First-principles data

C1 N1 Nb1 V1 (R3m) by DFT-PBE → mean density of states in a window of roughly ±0.2 eV centred on E_F 0.438 states/eV per atom, Fermi velocity averaged over the Fermi surface 4.498 10⁵ m/s
rock-salt SrSe (Fm-3m), -0.8% uniaxial strain along [110] by GW (G0W0 from PBE) → calculated direct band gap 4.054 eV [measured: unstrained SrSe (NaCl type, Fm-3m): smallest direct gap = 4.47 eV (single crystal, 2 K, direct gap at X point)]
As2 Ga2 In1 Sb1 (I4̄m2) by MACE-MPA-0 (machine-learned potential) → elastic stiffness c44 35.47 GPa, Poisson's ratio (Voigt–Reuss–Hill average) 0.291, calculated Vickers hardness (empirical relation) 3.753 GPa, polycrystalline longitudinal sound velocity 4.016 km/s, isotropic aggregate V_S 2.180 km/s, Debye temperature derived from elastic moduli 239.0 K
B1 TiC by DFT-r2SCAN → intrinsic resistivity at 300 K 11.8 μΩ·cm [measured: resistivity = 52.5 μΩ cm (cubic)]